First-principles data

1. WTeO6 (R-3): r2SCAN+D4 calculated VBM–CBM gap 2.5 eV
2. Cs3Ir2Br9 (P-3m1): r2SCAN+rVV10 calculated VBM–CBM gap 0.8 eV
3. InAsO4 (I41/a): r2SCAN+rVV10 calculated VBM–CBM gap 2.3 eV
4. AgAlP2S6 (C2): HSE06 hybrid DFT calculated VBM–CBM gap 2.7 eV